Hg3BiClI2 (Pm) | PBEsol+SOC | heat of formation: -0.33 eV atom⁻¹